## OH-terminated amorphous SiO$_{2}$ (4.1 OH nm⁻²), band of the O-H stretch of hydrogen-bonded OH bonded to Si (one mode per cell) at the reacting site before the step O-H* + O-Ru(EtCp)* → (O)2Ru* + EtCpH (earlier: Ru(EtCp)(dmpd) binds at O-H and loses dmpd as Hdmpd; dmpd = 2,4-dimethylpentadienyl), 1.5 nm² surface cell
DFT (PBEsol) results
remark: one small patch, and a learned potential made the glass
average length of the bonds undergoing the stretching vibration: 1.040 Å